With r2SCAN meta-GGA, we obtain for Ti2SnS (space group R3m, No. 160) an electron occupation of the 3p subshell per sulfur atom of 4.5 and a barycentre of the filled part of the S 3p band referenced to the Fermi energy of -6.29 eV. Calculations on Y6Pd5Cu (space group Cmmm) with r2SCAN meta-GGA yield a G-modulus of 33.3 GPa, a Young's modulus of elasticity of 89.2 GPa, a Poisson ratio of 0.34, a density ρ of 7.33 g/cc, a bulk modulus (K) of 92.4 GPa and an A_U of 0.03.